First-principles data

TiZrMg2O6 (space group Fm-3m) by HSE06 → theoretical band gap 2.5 eV
K2PtCl6-type WRb2Cl6, biaxial ε∥ = -3%, (111) plane by PBEsol → theoretical band gap 0.0 eV